First-principles data

Within r2SCAN, orthorhombic PtSi [Pnma] (r2SCAN structure, axes b < a < c) (remark: the lattice has imaginary phonons at 295 K in one or more functionals) is found to have a ⟨vF⟩ of 8.16 ×10⁵ m/s. Within transition-state theory on r2SCAN+rVV10, the reaction O-[C4H12NSi]* + Hf(NEtMe)4 → O-Hf(NEtMe)3* + [C4H12NSi]NEtMe (Hf(NEtMe)4 = tetrakis(ethylmethylamido)hafnium) at a full inhibitor layer of bis(dimethylamino)dimethylsilane (bound by SiMe2(NMe2)2 + H* → SiC4H12N* + C2H7N; 2.1 per nm²) on amorphous SiO2 with 4.1 OH per nm² (1.45 nm² cell, gas at 10 Pa) (remark: not checked against measurements; an unconfirmed saddle; one patch of a glass that a learned potential made; the slab has a lower form; with estimated vibrations) is found to have a log10 of the prefactor of the reaction from the adsorbed state in s⁻¹ at 250 °C of 8.7 and a log k (base 10, k in s⁻¹) for the surface reaction from the adsorbed state at 250 °C of -13.9. The O_i-Al_Si complex in β-silicon nitride (lowest-energy configuration for each charge state) was studied in HSE06 (remark: the supercell may bias an open shell's anisotropy; not checked against measurements), where its strain derivative of the formation energy in charge state 0 under tensile biaxial strain in the (001) plane equals -152 meV/%, its lowest slope of formation energy vs. tensile strain among defect orientations, uniaxial stress along [100], charge 0 equals -46 meV/% and its maximum ∂E_form/∂ε over orientations, uniaxial tension along [100] with lateral relaxation, charge state 0 equals -38 meV/%. Within binary-encounter-Bethe (BEB) theory on Hartree-Fock orbitals with an ωB97M-V threshold, gaseous Pd(CO)4 (name: tetracarbonylpalladium) (remark: not checked against measurements; Hartree-Fock's electronic state may differ from DFT's) is found to have a total electron-impact ionization cross section at the peak of 15.8 Å² and a peak position of the electron-impact ionization cross section of 94 eV. Within r2SCAN, an H atom (neighbours Zn at 1.63 Å (which has 3 O), In at 1.83 Å (4 O); nearest O at 2.63 and 2.63 Å) at interstitial H (charge -1; as H on metal; nearest metals Zn at 1.6 Å, In at 1.8 Å, In at 3.4 Å, In at 3.4 Å and Zn at 3.4 Å) in amorphous InGaZnO4 (cooled at 3 K/ps) (remark: such values missed their lab check, which had only other elements; a learned potential made the glass; usually not the lowest form at this charge; includes a lasting rearrangement of the glass) is found to have a ²H quadrupolar coupling constant (C_Q) of 0.078 MHz and an EFG asymmetry parameter η of 0.31. A Cl atom (bonded to Si of the surface; one of 2 alike) of reacted SOCl2 (split into OS (on Si) and 2 × Cl (on Si)) on bare Si(100), with buckled dimers (p(2×2)) (coverage 0.85 per nm²) was studied in HSE06 ΔSCF on r2SCAN+rVV10 geometries (remark: not checked against measurements; other products may be lower), where its Cl 2p3/2 binding energy minus that of Cl bonded to S in gaseous SOCl2 equals -2.59 eV. A Cu_i center in rhombohedral molybdenum disulphide (chemical potentials referenced to the elemental phases) was studied in HSE06 (remark: a lower state may be missing; not checked against measurements), where its formation energy for EF in the middle of the band gap equals 0.93 eV, its most stable charge state with the Fermi level at midgap equals 1 e and its defect formation energy of the +1 charge state for EF at the valence band edge equals 0.26 eV. Within rev-vdW-DF2, the reaction N2H4* → 2 NH2* on W(110) is found to have a r‡(N–N), breaking bond of 1.78 Å, an imaginary frequency of the transition state (magnitude, rigid slab) of 575 cm⁻¹, a total net Bader charge of the adsorbed species in the TS geometry of -0.19 e and a ZPE(TS) − ZPE(reactant state) of -0.10 eV.